Simulation summary

W2NiC2 [Imm2, orthorhombic]; r²SCAN; E_f: -0.06 eV/atom
CoNi2In5 [C222, orthorhombic]; r²SCAN; E_f: -0.10 eV/atom
rocksalt titanium nitride [Fm-3m, cubic], spin-paired calculation; r²SCAN; E_f: -1.94 eV/atom; vs measured: TiN (Fm-3m): formation enthalpy -334 kJ/mol
Ni2HfO5 [P21/c]; r²SCAN+U; E_f: -2.00 eV/atom
Hf2O3Se [P21/m, monoclinic]; r²SCAN+rVV10; E_f: -3.21 eV/atom
Mn2FeRuO6 [Ibca, orthorhombic]; r²SCAN+U; E_f: -1.70 eV/atom
CaZn3S4 [P3m1, trigonal]; r²SCAN; E_f: -1.25 eV/atom
NiSe4 [P21/c, monoclinic]; r²SCAN+rVV10; E_f: -0.10 eV/atom
CuMgFeO4 [Imma, orthorhombic]; r²SCAN+U; E_f: -1.65 eV/atom
Sc2WTe5 [P1]; r²SCAN+rVV10; E_f: -0.88 eV/atom
Ti4Ge2N7 [R-3m, rhombohedral]; r²SCAN; E_f: -1.23 eV/atom
Pd2CuZn3 [P4/mmm], no spin; r²SCAN; E_f: -0.42 eV/atom